Calculations on a Bi atom occupying a Ga lattice site (Bi(Ga)) in β-Ga₂O₃ (#12) (octahedral Ga site, neutral, averaged over directions) with r2SCAN + T-matrix and Boltzmann transport (remark: this method missed its lab check) yield a phononic thermal conductivity at room temperature with 1 × 10¹⁷ defects per cubic centimeter of 18.7 W/mK, a 300 K lattice thermal conductivity at a defect density of 1E18 cm-3 of 18.5 W/mK, a lattice thermal conductivity κ_l (300 K, 1e19 defects/cm³) of 17.1 W/mK, a lattice thermal conductivity at room temperature for a defect concentration of 1 × 10²⁰ cm⁻³ of 12.0 W/mK and a lattice part of the thermal conductivity at room temperature with 1 × 10²¹ defects per cm³ of 5.44 W/mK. With r2SCAN + T-matrix and Boltzmann transport, we obtain for In on C's site in 3C-SiC (F-43m) (charge +1, 2 unpaired electrons, no free-carrier scattering, 1e20 defects/cm³) (remark: this method missed its lab check on dopants that give free carriers; leaves out scattering by the defect's spin or reorientation; may not be converged in the phonon mesh; rough, as its electronic state depends on the k-points) a κ_L (300 K, defect mass perturbation only) of 197 W/mK. With PBEsol (partly with r2SCAN force constants) + T-matrix and Boltzmann transport, we obtain for a Sr substitutional (Sr(C)) in diamond (C) (charge +1, 3 unpaired electrons, no free-carrier scattering, 1e20 defects/cm³) (remark: the same calculation in r2SCAN missed its lab check on dopants that give free carriers; leaves out scattering by the defect's spin or reorientation; from a small supercell, whose images affect the defect strongly) a κ_L (300 K, defect mass perturbation only) of 572 W/mK and a phonon thermal conductivity at room temperature with defect-induced force-constant changes but no mass difference of 524 W/mK. With HSE06 (partly with r2SCAN force constants) + T-matrix and Boltzmann transport, we obtain for Cr on Al's site in wurtzite AlN (P63mc) (charge -1, 4 unpaired electrons, no free-carrier scattering, 1e20 defects/cm³, averaged over directions) (remark: the same calculation in r2SCAN missed its lab check on dopants that give free carriers; the defect's scattering is probably a little low; leaves out scattering by the defect's spin or reorientation) a LTC at room temperature with a 20 nm boundary MFP of 28.6 W/mK, a LTC at room temperature with a 100 nm boundary MFP of 57.7 W/mK and a LTC at room temperature with a 1000 nm boundary MFP of 90.0 W/mK. With PBEsol (partly with r2SCAN force constants) + T-matrix and Boltzmann transport, we obtain for a Sr atom occupying an In lattice site (Sr(In)) in ZnInGaO₄ (#160) (ordered model, charge -1, no free-carrier scattering, 1e20 defects/cm³) (remark: the same calculation in r2SCAN missed its lab check on dopants that give free carriers; the defect's scattering is probably a little low; the real, disordered material conducts heat much less well) a phonon thermal conductivity normal to the c-axis at room temperature of 24.0 W/mK and a c-axis lattice thermal conductivity κ_L at room temperature of 15.9 W/mK.